Simulation summary

When Ag5Y2Si2 in No. 123 (using the Y2Pd5Si2 cell parameters) is calculated with SevenNet-l3i5 (machine-learned potential), the elastic constant C44 is 44.11 GPa, the Poisson's ratio (Hill average) is 0.360, the longitudinal speed of sound in a polycrystal is 4.768 km/s, the transverse speed of sound in a polycrystal is 2.228 km/s and the elastic Debye temperature is 286.9 K.
When InAs in No. 194 is calculated with MACE-MPA-0 (machine-learned potential), the elastic constant C44 is 16.85 GPa, the Poisson's ratio (Hill average) is 0.371, the longitudinal speed of sound in a polycrystal is 3.501 km/s, the transverse speed of sound in a polycrystal is 1.585 km/s and the elastic Debye temperature is 184.3 K. Measurements on InAs (F-43m) find a Poisson's ratio of 0.3, a longitudinal speed of sound of 4.2 km/s, a transverse speed of sound of 2.35 km/s and a Debye temperature of 249 K (bulk value).